* Ti3Hf3Ge2Si in #189, (10-10) face, 12.1-Å-thick slab: DFT-HSE06 N(E) within ~0.2 eV of EF 0.549 states/eV per atom
* PtRuP, (110) film, thickness ≈ 8 Å: DFT-HSE06 E_vac − EF 4.84 eV
* CaScCuSe3 in Cmcm: DFT-HSE06 computed maximum bandgap in the neighbourhood of the Fermi energy 1.548 eV, computed energy of the lowest unoccupied state relative to the highest occupied state 1.548 eV
* Al6Ni3Co2Rh in #38, Pd_Co center (site 2 of 2), site fraction 1/4: SevenNet-0 (machine-learned potential) substitutional energy -0.21 eV
* rock-salt ThC in Fm-3m: DFT-HSE06 (remark: doubtful: it includes the strain energy of another functional's geometry) formation energy from the elements -0.40 eV per atom [experimental value: formation enthalpy -126.4 kJ/mol (cubic, 298 K)]
* GaAlFe3Re3 in #69: DFT-PBEsol net magnetization 0.66 μ_B/atom
* AlAuV4C2 in #187: DFT-HSE06 N(E) within ~0.4 eV of EF 0.405 states/eV per atom
* InZn4Pt3Sr2 in #21, Cd_Zn center (site 1 of 3), site fraction 1/12: DFT (LDA) N(E) within ~0.4 eV of EF 0.392 states/eV per atom
* NbTa5Li2O16 in #7: DFT-PBEsol polycrystalline shear modulus in the Voigt-Reuss-Hill approximation 65.04 GPa, VRH Young's modulus 163.8 GPa, maximum zone-centre vibrational frequency of the computational cell 908.1 cm⁻¹, ΔE_mix vs. P21/c LiNb3O8 and P21/c LiTa3O8 -0.992 meV per atom, Voigt-Reuss-Hill Poisson ratio ν_VRH 0.259, polycrystalline P-wave velocity 5.097 km/s
* Co6Fe5Si in #71, (001) face, 11.8-Å-thick slab: DFT-PBEsol net magnetization 1.86 μ_B/atom
* VTiS3 in #11, Se_S center (4-fold site), site fraction 1/18: PET-OMat-S (machine-learned potential) substitutional energy 0.51 eV
* SnCd3Se4 in #121: N12 (remark: doubtful: it includes the strain energy of another functional's geometry) formation energy from the elements -0.42 eV per atom
* LaAcS4 in #8, (010) face, 10.3-Å-thick slab: DFT-PBEsol ionization potential (IP) 4.77 eV
* Sc2In2S in R-3m, (11-20) surface, 8.7 Å film: DFT (LDA) E_vac − EF 3.40 eV
* ZnAgPdCa in #160, (11-20) face, 4.4-Å-thick slab: DFT-HSE06 (remark: doubtful: it includes the strain energy of another functional's geometry) surface energy 0.82 J m⁻²
* L12 Pt3V: DFT-PBEsol (remark: doubtful) ⟨vF⟩ 2.501 10⁵ m/s
* VCo5 in Cmmm, (100) surface, 8.7 Å film: SCAN+rVV10 (remark: doubtful) computed band gap Eg 0.00 eV
* HfZrS2Se2 in P21/m, sheet, 4 layers: r2SCAN+D3(BJ) ionization potential (IP) 6.20 eV
* Ga6AlInAs7Sb in Cm: DFT-HSE06 formation energy from the elements -0.42 eV per atom
* TiVN in P3m1, neutral Ti vacancy, 27-atom cell, from the pure elements: DFT-PBEsol ΔEf 4.18 eV
* Pd3Ni5Ge4 in Pm: SG4 N(E) within ~0.4 eV of EF 0.507 states/eV per atom
* PdCo2Ti2 in #127, (101) face, 9.3-Å-thick slab: DFT-HSE06 N(E) within ~0.2 eV of EF 0.545 states/eV per atom
* CuFrAs in #12: DFT-r2SCAN formation energy from the elements -0.34 eV per atom
* Co2Nb in #227, Mn_Nb center, site fraction 1/8: DFT-PBEsol N(E) within ~0.4 eV of EF 1.464 states/eV per atom, DOS spin polarization near EF -10.80 %, total magnetic moment per cell 8.763 μ_B, largest atomic spin magnetic moment 3.096 μ_B
* PtY2As2 in #186, (10-10) face, 14.7-Å-thick slab: DFT-HSE06 N(E) within ~0.2 eV of EF 0.355 states/eV per atom
* Ni4IrLa2Sb3 in #115, Sn_Sb center (4-fold site), x_Sn = 16.7%: SOGGA N(E) within ~0.4 eV of EF 0.884 states/eV per atom
* Cu2NiRh in #119, (100) face, 7.3-Å-thick slab: DFT (LDA) net magnetization 0.16 μ_B/atom
* TaAsO5 in #85, (100) face, 10.0-Å-thick slab: DFT-r2SCAN ionization potential (IP) 7.98 eV
* Ga2In2IrSr in #51, (001) face, 7.3-Å-thick slab: DFT-PBEsol (remark: doubtful) N(E) within ~0.2 eV of EF 0.826 states/eV per atom
* TaCaGe in #129, (101) face, 7.2-Å-thick slab: DFT (LDA) E_vac − EF 2.76 eV
* InPt5Ge in #123, neutral V_In center, 28-atom cell, chemical potentials of the pure elements: DFT-HSE06 (remark: doubtful: it includes the strain energy of another functional's geometry) ΔEf 4.10 eV
* alpha-Mg2C3: DFT-HSE06 computed maximum bandgap in the neighbourhood of the Fermi energy 2.446 eV, computed energy of the lowest unoccupied state relative to the highest occupied state 2.446 eV